| Compound | Space group | System | Method | Remark | Lowest stable charge [e] |
|---|---|---|---|---|---|
| alpha-Al2O3 | R-3c | platinum on the aluminum site | r2SCAN with HSE06 band edges | a further charge may be stable | -3 |
| 4H-CSi | P6_3mc | nickel interstitial defect | r2SCAN with HSE06 band edges | a lower state may be missing; a further charge may be stable | 0.00 |